| Crystal | System | Method | Remark | Result |
|---|---|---|---|---|
| Cl transfer from ScCp2Cl* to AlH3* to form ScCp2* and AlH3Cl* on Al/Sc-terminated Al3Sc(111) | - | rev-vdW-DF2 | this method puts whole depositions too far uphill | ΔE of reaction with adsorbates at infinite separation 0.40 eV |
| amorphous Si3N4 with 4.3 NH2 and 4.3 NH per nm² | reaction N-H* + MoCl5 → N-MoCl4* + HCl at a full inhibitor layer of dichlorodimethylsilane (bound by SiMe2Cl2 + H* → SiC2H6Cl* + HCl; 2.6 per nm²), 1.16 nm² cell | HSE06-D3(BJ)//r2SCAN+rVV10 | not checked against measurements; its edge-sharing tetrahedra may be unusually reactive; one patch of a glass that a learned potential made; the slab has a lower form | ΔE_r for non-interacting reactants going to non-interacting products -0.54 eV |
| Ru(0001) with 4.0 F per nm² on its terrace | etch step *RuF3 + *F → RuF4(g) (the Ru is an adatom, and takes F from the terrace), 1.01 nm² cell | RPBE//r2SCAN+rVV10 | not checked against measurements; a structure isn't fully relaxed | ΔE_rxn before desorption of the products 0.48 eV; energy change to the adsorbed product in its lowest-energy binding mode found 0.58 eV |
| the reaction SiIOCH3* → CH3O* + SiI* on Si-terminated TaSi2(10-12) | - | rev-vdW-DF2 | not checked against measurements; a pose with a barely broken bond is lower | ΔE of reaction with adsorbates at infinite separation -0.53 eV |
| CH3C(CH2)NC(CH2)N(ads) → CH3CCH2(ads) + CH2C(N)N(ads) on mixed-terminated (Ni/Si) NiSi(111) | - | r2SCAN+rVV10//rev-vdW-DF2 | not checked against measurements | ΔE of reaction with adsorbates at infinite separation -0.88 eV |
| dissociation of adsorbed Ta(NH)Br3 to adsorbed TaBr3 and NH on N-terminated ε-TaN(10-11) | - | optB88-vdW//rev-vdW-DF2 | this method puts whole depositions too far uphill | ΔE of reaction with adsorbates at infinite separation -0.24 eV |
| SiHCH3* → CH3* + SiH* on Si-terminated PtSi(011) (b < a < c) | - | optB88-vdW//rev-vdW-DF2 | not checked against measurements | ΔE of reaction with adsorbates at infinite separation -0.45 eV |
| amorphous SiO2 with 4.1 OH/nm² | reaction [C5H9O2]* + MoCl5 → Cl* + [C5H9O2]MoCl4 at a full inhibitor layer of pivalic acid (bound by tBuCOOH + OH* → C5H9O2* + H2O; 2.8 per nm²), slab cell with a surface area of 1.45 nm² | rev-vdW-DF2//r2SCAN+rVV10 | not checked against measurements; one patch of a glass that a learned potential made; the slab has a lower form | ΔE, separated reactants → adsorbed products -0.74 eV; ΔE_r for non-interacting reactants going to non-interacting products -0.19 eV |
| bare W(110) slab | reaction CH3O3S* + H2O → MeSO3H + OH* at a full inhibitor layer of methanesulfonic acid (bound by MeSO3H → CH3SO3* + ½ H2; 6.1 per nm²), slab cell with a surface area of 1.48 nm² | optB88-vdW//r2SCAN+rVV10 | r2SCAN+rVV10 missed its lab check on layers' densities and losses | ΔE, separated reactants → adsorbed products 0.41 eV; ΔE_r for non-interacting reactants going to non-interacting products 0.62 eV; by-product desorption energy 0.21 eV |
| CH3CCH* dissociation to CH3CC* + H* at the (321) surface of molybdenum | - | r2SCAN+rVV10//rev-vdW-DF2 | not checked against measurements | ΔE of reaction with adsorbates at infinite separation -0.40 eV |
| SiH2Cl2_ad → SiH2Cl_ad + Cl_ad on δ-Ni2Si (100) (Ni-terminated, axes b < a < c) | - | optB88-vdW//rev-vdW-DF2 | not checked against measurements | ΔE of reaction with adsorbates at infinite separation -0.45 eV |
| reaction Co(Me-amd)* → Co(CH3NC(CH3)NCH2)* + H* on Al/Co-terminated CoAl(110) | Me-amd: N,N'-dimethylacetamidinate | rev-vdW-DF2 | this method puts whole depositions too far uphill; the program warned about an electronic state | ΔE of reaction with adsorbates at infinite separation -0.75 eV |
| amorphous HfO2 with 6.7 OH/nm² | reaction [C6H13S]* + HfCl4 → Cl* + [C6H13S]HfCl3 at a full inhibitor layer of hexanethiol (bound by HexSH + OH* → C6H13S* + H2O; 4.2 per nm²), slab cell with a surface area of 1.19 nm² | ωB97M-V//r2SCAN+rVV10 | not checked against measurements; in the adsorbed product the ligand only bridges to the surface; one patch of a glass that a learned potential made; other bonds change too | ΔE, separated reactants → adsorbed products -0.61 eV |
| CHC(O)O* dissociation to CHCO* + O* at the (111) surface of copper | - | RPBE//rev-vdW-DF2 | not checked against measurements | ΔE of reaction with adsorbates at infinite separation -0.04 eV |
| Ir(C2H4)2(ads) → Ir(C2H4)(ads) + C2H4(ads) on mixed-terminated (Al/Ir) IrAl(110) | - | rev-vdW-DF2 | this method puts whole depositions too far uphill | ΔE of reaction with adsorbates at infinite separation -0.13 eV |
| amorphous WO3 with 4.1 OH per nm² (a model of tungsten's native oxide) | reaction MoCp2H2 → MoH(C5H5)2* + H* (MoCp2H2 = bis(cyclopentadienyl)dihydridomolybdenum), 1.46 nm² cell | r2SCAN+rVV10 | not checked against measurements; one patch of a glass that a learned potential made | ΔE, separated reactants → adsorbed products -0.60 eV |